Calculated properties

| crystal | space group | system | method | remark | highest-frequency Γ mode without LO–TO splitting [1/cm] |
|---|---|---|---|---|---|
| dicopper tin trisulfide (Cu$_{2}$SnS$_{3}$) | Immm, No. 71 | - | SevenNet-l3i5 (machine-learned potential) | without LO-TO splitting | 273 |
| C4H12Br4FeP | F-43m | +1% biaxial strain in the (001) plane | rVV10 | without LO-TO splitting | 3046 |
| Hf$_{5}$NbCo$_{4}$ | P4/mmm, No. 123 | - | PET-OMat-S (machine-learned potential) | without LO-TO splitting | 200 |
| CsTlVF$_{2}$Br$_{4}$ | I$\bar{4}$m2, No. 119 | - | SevenNet-0 (machine-learned potential) | without LO-TO splitting | 636 |
| NbTa4Mo | C2/m | - | MACE-MPA-0 (machine-learned potential) | without LO-TO splitting | 188 |
| ZrCu$_{3}$S$_{4}$ | P$\bar{4}$3m, No. 215 | - | PET-OMat-S (machine-learned potential) | without LO-TO splitting | 405 |
| MgIrLi$_{2}$ | P4/mmm, No. 123 | - | optB86b-vdW | without LO-TO splitting | 448 |
| NaLiNb$_{2}$S$_{4}$ | P$\bar{3}$m1, No. 164 | - | DFT-r2SCAN | without LO-TO splitting | 432 |
| Mg$_{3}$STe$_{2}$ | Imm2, No. 44 | - | PET-OMat-S (machine-learned potential) | without LO-TO splitting | 316 |
| Ti$_{4}$N | Cmce, No. 64 | - | MACE-MPA-0 (machine-learned potential) | without LO-TO splitting | 534 |
| Ti$_{2}$V$_{3}$Rh | R$\bar{3}$m, No. 166 | - | SevenNet-0 (machine-learned potential) | without LO-TO splitting | 258 |
| Ge4SSeTe2 | C2/m | - | SevenNet-0 (machine-learned potential) | without LO-TO splitting | 163 |
| W$_{2}$NbAl$_{5}$ | I4/mmm, No. 139 | - | PET-OMAD-S (machine-learned potential) | without LO-TO splitting | 352 |
| C4H12F4O2Se2Sn2 | P-1 | at 0.5 GPa | rVV10 | without LO-TO splitting | 3087 |
| V$_{11}$Co | Immm, No. 71 | - | DFT-PBEsol | without LO-TO splitting | 306 |
| InTa3Bi5 | P6/mmm | - | PET-OMat-S (machine-learned potential) | without LO-TO splitting | 177 |
| NiPd$_{3}$Au$_{2}$Sn$_{8}$ | Pm, No. 6 | - | PET-OMat-S (machine-learned potential) | without LO-TO splitting | 183 |
| Ba$_{8}$LaYN$_{10}$ | P4, No. 75 | - | MACE-MPA-0 (machine-learned potential) | without LO-TO splitting | 322 |
| Ga$_{3}$Te$_{2}$Se$_{2}$ | C2/m, No. 12 | - | PET-OMat-S (machine-learned potential) | without LO-TO splitting | 181 |
| Cu2CaGeSe4 | I-42m | - | PET-OMat-S (machine-learned potential) | without LO-TO splitting | 256 |
| MoAu$_{3}$Ni | C2/c, No. 15 | - | EAM (force field) | without LO-TO splitting | 163 |
| HfGaS$_{2}$ | R$\bar{3}$m, No. 166 | - | DFT-PBEsol | without LO-TO splitting | 347 |
| Ba$_{3}$HfSnO$_{7}$ | I4mm, No. 107 | - | MACE-MPA-0 (machine-learned potential) | without LO-TO splitting | 625 |
| ZnPd$_{2}$In | P6$_{3}$/mmc, No. 194 | - | GAM | without LO-TO splitting | 189 |
| RhGa2O6 | Pnnm | - | PET-OMat-S (machine-learned potential) | without LO-TO splitting | 655 |
| Ba$_{4}$Au$_{8}$SnBiAs$_{6}$ | I$\bar{4}$2m, No. 121 | - | PET-OMat-S (machine-learned potential) | without LO-TO splitting | 179 |
| PuSi | Fm-3m | - | GAM | not the ground state; without LO-TO splitting | 215 |
| Au$_{4}$Bi$_{3}$Sb | I4/mmm, No. 139 | - | PET-OMat-S (machine-learned potential) | without LO-TO splitting | 111 |
| Ti$_{2}$ZrMoTe$_{8}$ | P2/m, No. 10 | - | rVV10 | without LO-TO splitting | 250 |
| Ni$_{2}$AuCuSn$_{4}$ | P$\bar{3}$m1, No. 164 | - | MACE-MPA-0 (machine-learned potential) | without LO-TO splitting | 213 |
| C28H22O2S4 | P21/c | at 1.5 GPa | rVV10 | without LO-TO splitting | 3171 |
| YPo | Fm-3m | - | SOGGA11 | without LO-TO splitting | 149 |